DFT results

rev-vdW-DF2 gives Ru(C6H6)(chd) adsorbed on Ru(10-15) precovered with 5.9 NH per nm² (1.69 nm² cell, chd: 1,3-cyclohexadiene) (remark: the layer rearranges into a higher form than its reference, and a lower one may exist; the search may have missed a lower arrangement of the layer) a net Bader charge on the adsorbate of -0.36 e, a work function change on adsorption of -0.25 eV and a highest harmonic wavenumber of the adsorbate of 3081 cm-1. r²SCAN+rVV10 predicts that SiH2I2 on the fully Si–H terminated 4H-SiC(0001) surface (molecularly adsorbed at 1.02 per nm²) has a net Bader charge on the adsorbate of 0.01 e and a vacuum level shift on adsorption of -0.04 eV. rev-vdW-DF2 gives MoCl4 adsorbed on Mo(321) precovered with 10.8 H per nm² (1.11 nm² cell) (remark: an adsorbed state may be short-lived; it may split as it lands) a net Bader charge on the adsorbate of -1.47 e, a work function change on adsorption of -0.02 eV and a highest harmonic wavenumber of the adsorbate of 293 cm-1. rev-vdW-DF2 predicts that Si2H6 adsorbed on silicon-terminated IrSi(011) (lattice axes b < a < c) with a precoverage of 8.9 Cl per nm² (A = 1.57 nm²) has a net Bader charge on the adsorbate of 0.02 e, a work function change on adsorption of 0.01 eV and a highest harmonic wavenumber of the adsorbate of 2163 cm-1. rev-vdW-DF2 gives SiH4 on EtCp-covered Ni/Si-terminated NiSi(111) (1.9 EtCp per nm²) (A = 1.54 nm²) (remark: an adsorbed state may be short-lived) a net Bader charge on the adsorbate of -0.02 e, a work function change on adsorption of 0.04 eV and a highest harmonic wavenumber of the adsorbate of 2178 cm-1. rev-vdW-DF2 gives SiCl3 on the Ni-terminated (100) surface of δ-Ni2Si (axes b < a < c) bearing 7.6 O atoms per nm² (A = 1.05 nm²) (remark: the surface itself rearranges; the layer rearranges into a higher form than its reference, and a lower one may exist; the layer has a lower arrangement that the search missed; may include a further rebuilding of the surface) a net Bader charge on the adsorbate of 0.01 e, a work function change on adsorption of 0.02 eV and a highest harmonic wavenumber of the adsorbate of 535 cm-1. rev-vdW-DF2 predicts that CCHCHCCHC adsorbed on Al/Ru-terminated RuAl(110) has a net Bader charge on the adsorbate of -2.29 e, a work function change on adsorption (one adsorbate per 1.01 nm²) of -0.47 eV and a highest harmonic wavenumber of the adsorbate of 3050 cm-1. rev-vdW-DF2 gives SiHI2 adsorbed on the Cp-precovered, Co/Si-terminated CoSi(100) surface (1.9 Cp/nm²) (A = 1.56 nm²) a net Bader charge on the adsorbate of -0.14 e, a work function change on adsorption of 0.17 eV and a highest harmonic wavenumber of the adsorbate of 1703 cm-1. rev-vdW-DF2 gives Ir(CH2CCH2) on N/Ir(111) at an N precoverage of 5.8 atoms/nm² (A = 1.03 nm²) a net Bader charge on the adsorbate of 0.73 e, a work function change on adsorption of -1.06 eV and a highest harmonic wavenumber of the adsorbate of 3115 cm-1. r²SCAN+rVV10 gives Ru(EtCp)2 adsorbed on bare cubic TaN(100), distorted (molecularly adsorbed at 0.65 per nm²) (remark: a lower magnetic state wasn't used; partly dissociated, with a bond stretched by over 18%; the thin slab distorts; the surface is metastable, as it has a lower form; a bond of the surface opens) a net Bader charge on the adsorbate of -1.18 e and a work function change on adsorption of -0.17 eV. rev-vdW-DF2 predicts that AlH2(N(CH3)3) adsorbed on Al-terminated D023-ZrAl3(110) has a net Bader charge on the adsorbate of -0.60 e, a work function change on adsorption (one adsorbate per 1.47 nm²) of -1.16 eV and a highest harmonic wavenumber of the adsorbate of 3052 cm-1. r²SCAN+rVV10 predicts that ClF3 on the GaN(0001) surface with 3/4 ML NH2 and 1/4 ML NH3 on the top Ga atoms (molecularly adsorbed at 0.95 per nm²) (remark: the slab has an unscreened polarization field; at best metastable, as a reacted form is lower in r2SCAN+rVV10) has a net Bader charge on the adsorbate of -0.44 e and a vacuum level shift on adsorption of 1.46 eV. rev-vdW-DF2 predicts that Ni(CO) adspecies on the Al termination of Ni2Al3(10-11) has a net Bader charge on the adsorbate of -1.86 e, a work function change on adsorption (one adsorbate per 1.21 nm²) of 0.59 eV and a highest harmonic wavenumber of the adsorbate of 1977 cm-1. rev-vdW-DF2 predicts that atomic H adsorbed on Al/Ni-terminated NiAl(110) precovered with 14.9 H per nm² (0.94 nm² cell) (remark: the layer rearranges into a higher form than its reference, and a lower one may exist) has a net Bader charge on the adsorbate of -0.41 e, a work function change on adsorption of 0.00 eV and a highest harmonic wavenumber of the adsorbate of 1138 cm-1. rev-vdW-DF2 predicts that SiCl on Si-terminated TaSi2(10-12) with 11.8 preadsorbed Si atoms per nm² (A = 1.53 nm²) (remark: the surface itself rearranges; the layer rearranges into a higher form than its reference, and a lower one may exist) has a net Bader charge on the adsorbate of -0.05 e, a work function change on adsorption of -0.03 eV and a highest harmonic wavenumber of the adsorbate of 513 cm-1. rev-vdW-DF2 gives Ni(tmeda) adsorbed on Si-terminated NiSi2(111) precovered with 15.6 Ni per nm² (1.15 nm² cell, tmeda: tetramethylethylenediamine) a net Bader charge on the adsorbate of 0.25 e, a work function change on adsorption of -1.75 eV and a highest harmonic wavenumber of the adsorbate of 3052 cm-1. r²SCAN+rVV10 gives SiF4 on a suspended single layer of WS2 (molecularly adsorbed at 0.72 per nm²) a net Bader charge on the adsorbate of -0.03 e and a vacuum level shift on adsorption of 0.02 eV. r²SCAN+rVV10 gives Ti(OiPr)4 adsorbed on bare rutile TiO2(110) (coverage 0.65 per nm², intact) (remark: at best metastable, as a reacted form is lower in r2SCAN+rVV10) a net Bader charge on the adsorbate of 0.20 e and a vacuum level shift on adsorption of -1.56 eV. rev-vdW-DF2 gives Si2H6 adsorbed on Ru/Si-terminated CsCl-type RuSi(110) precovered with 2.1 tmm per nm² (0.97 nm² cell, tmm: trimethylenemethane) (remark: an adsorbate has partly split; it may split as it lands) a net Bader charge on the adsorbate of 0.23 e, a work function change on adsorption of 0.01 eV and a highest harmonic wavenumber of the adsorbate of 2104 cm-1. r²SCAN+rVV10 predicts that CH3COOH/ZrN(100) (clean surface) (molecularly adsorbed at 0.73 per nm²) (remark: at best metastable, as a reacted form is lower in r2SCAN+rVV10) has a net Bader charge on the adsorbate of -1.32 e and a work function change on adsorption of 0.32 eV. rev-vdW-DF2 predicts that SiH3Cl on Si-terminated C54 TiSi2(111) with preadsorbed CH3 (10.3 nm⁻²) (A = 1.36 nm²) (remark: the surface itself rearranges; the layer rearranges into a lower form than its reference; the layer has a lower arrangement that the search missed; may include a further rebuilding of the surface) has a net Bader charge on the adsorbate of 0.00 e, a work function change on adsorption of -0.10 eV and a highest harmonic wavenumber of the adsorbate of 2199 cm-1. rev-vdW-DF2 predicts that CH3OH adsorbed on a (111) rhodium surface already carrying 1.9 ethylcyclopentadienyl ligands per square nanometer (A = 1.57 nm²) has a net Bader charge on the adsorbate of -0.08 e, a work function change on adsorption of 0.12 eV and a highest harmonic wavenumber of the adsorbate of 3217 cm-1. rev-vdW-DF2 gives Si2H6 adsorbed on the Si-terminated Mo3Si(110) surface pre-covered by 8.9 Cl nm⁻² (A = 1.35 nm²) (remark: an adsorbed state may be short-lived) a net Bader charge on the adsorbate of 0.02 e, a work function change on adsorption of -0.05 eV and a highest harmonic wavenumber of the adsorbate of 2170 cm-1. rev-vdW-DF2 gives CF3CCHC(CF3)O adsorbed on Al/Cu-terminated θ-CuAl2(101) a net Bader charge on the adsorbate of -2.17 e, a work function change on adsorption (one adsorbate per 1.88 nm²) of 0.42 eV and a highest harmonic wavenumber of the adsorbate of 3056 cm-1.